Simulation summary

We ran r2SCAN+rVV10 on the Mg_2 cluster on a 1T-HfS2 monolayer (lowest-energy 3D or upright configuration) and found that its shortest intracluster Mg–Mg distance is 2.98 Å, its shortest bond length to surface S is 2.43 Å, its Q_Bader of the cluster is 1.57 e, its Σm_Hirshfeld over the cluster atoms (spin only) is 0.2 μ_B and its metal–support adhesion energy of the whole cluster, with the free cluster held in its adsorbed shape (positive if bound) is 2.24 eV.